First-principles data

crystal, space group, case, functional, remark, result
ScIn2AlN4, "P2/m, #10", "Zn substitutional on Al (Zn_Al), 1 in 4", r²SCAN+D3(BJ), doubtful, total magnetization of the cell 0.950 μB
In7P3As4, "R3, #146", "Sn substitutional on As (Sn_As) (site 2 of 2), 1 in 8", r²SCAN, doubtful, total magnetization of the cell 0.250 μB; largest single-site spin moment (m_max) 0.041 μB
InSiTe3, "P-31m, #162", "Bi substitutional on Si (Bi_Si), 25% Bi", r²SCAN+D3(BJ), doubtful, total magnetization of the cell 1 μB; largest single-site spin moment (m_max) 0.248 μB
ScSeCl, -, "neutral Se vacancy in a sheet, 36-atom cell", LDA, "doubtful: the moment doesn't fit the electron count, so bands are partly filled on this k-mesh", total magnetization of the cell 0.502 μB; largest single-site spin moment (m_max) 0.146 μB
MgSc6HfO12, "C2, #5", "neutral Hf-on-Sc antisite (Hf_Sc) (site 2 of 4), 40-atom cell", LDA, -, total magnetization of the cell 0.995 μB; largest single-site spin moment (m_max) 0.339 μB
chalcopyrite ZnSiP2, "I-42d, #122", "Mn substitutional on Si (Mn_Si), 1 in 10", MS-PBEl, -, total magnetization of the cell 3 μB; largest single-site spin moment (m_max) 3.284 μB
KTaO3, "C2/c, #15", "neutral missing Ta atom (V_Ta) (6-fold site), 40-atom cell", GGA-PBEsol, -, total magnetization of the cell 1 μB; largest single-site spin moment (m_max) 0.176 μB
ordered AlP0.6As0.4, "C2, #5", "neutral missing As atom (V_As), 30-atom cell", LDA, "doubtful: the moment doesn't fit the electron count, so bands are partly filled on this k-mesh", total magnetization of the cell 0.871 μB; largest single-site spin moment (m_max) 0.186 μB
Cs3PdH5, "P4/mbm, #127", "neutral missing Cs atom (V_Cs) (10-fold site), 36-atom cell", r²SCAN+rVV10, doubtful, total magnetization of the cell 1 μB
β-Y2Si2O7, C2/m, "Sn substituting for Y, 1 in 6", r²SCAN+rVV10, -, total magnetization of the cell 1 μB; largest single-site spin moment (m_max) 0.245 μB
defect stannite ZnGa2Se4, "I-42m, #121", "Ge substitutional on Ga (Ge_Ga), 1 in 10", optB88-vdW, "doubtful: the moment doesn't fit the electron count, so bands are partly filled on this k-mesh", total magnetization of the cell 0.771 μB; largest single-site spin moment (m_max) 0.125 μB
NaMnBi, P4/nmm, "Sn substituting for Bi, 1 in 8", HSE, doubtful, total magnetization of the cell 0.500 μB; largest single-site spin moment (m_max) 4.311 μB
thortveitite-type Mn2P2O7, -, "Bi substitutional on Mn (Bi_Mn), 1 in 8", mBEEF, not the ground state, total magnetization of the cell 36 μB; largest single-site spin moment (m_max) 4.631 μB
W2TiVO8, Pmm2, "neutral W vacancy (site 2 of 2), 24-atom cell", HSEsol, -, total magnetization of the cell 4 μB; largest single-site spin moment (m_max) 0.780 μB
BaRuO4, "P2_1/c, #14", "S substitutional on O (S_O) (site 4 of 4), 1 in 16", r²SCAN, -, total magnetization of the cell 8 μB; largest single-site spin moment (m_max) 0.925 μB
Sr2Ti3O8, C2/m, "Ta substituting for Ti (site 2 of 2), 1 in 6", GGA-PBEsol, -, total magnetization of the cell 0.966 μB; largest single-site spin moment (m_max) 0.181 μB
mullite-type Bi2Al4O9, -, "Hg substitutional on Al (Hg_Al) (6-fold site), 1 in 8", r²SCAN+D3(BJ), doubtful, total magnetization of the cell 0.500 μB; largest single-site spin moment (m_max) 0.131 μB
HgO, "C2/c, #15", "Ag substitutional on Hg (Ag_Hg), 1 in 18", rVV10, doubtful: it relaxed to a cell whose proportions differ from the given one's by over 8%, total magnetization of the cell 1 μB; largest single-site spin moment (m_max) 0.347 μB
RbK2TeH, P4/mmm, "Br substituting for Te, 1 in 8", mBEEF, -, total magnetization of the cell 1 μB; largest single-site spin moment (m_max) 0.029 μB
Na3HS2O8, P21/c, "N substituting for O (site 2 of 8), 1 in 32", GGA-PBEsol, -, total magnetization of the cell 1 μB; largest single-site spin moment (m_max) 0.271 μB
CaOF, "C2/m, #12", "N substitutional on O (N_O), 12.5% N", r²SCAN+D3(BJ), -, total magnetization of the cell 1 μB; largest single-site spin moment (m_max) 0.392 μB
CaLa2HfO6, "R3, #146", "vanadium substitutional on Hf, 1 in 4", TASK, -, total magnetization of the cell 1 μB; largest single-site spin moment (m_max) 1.048 μB
AgVF6, C2/m, "neutral Ag vacancy, 32-atom cell", GGA-PBEsol, -, total magnetization of the cell 1 μB; largest single-site spin moment (m_max) 0.252 μB
GaAl5P5As, "P3m1, #156", "neutral missing P atom (V_P) (site 5 of 5), 48-atom cell", r²SCAN, "doubtful: the moment doesn't fit the electron count, so bands are partly filled on this k-mesh", total magnetization of the cell 0.778 μB; largest single-site spin moment (m_max) 0.073 μB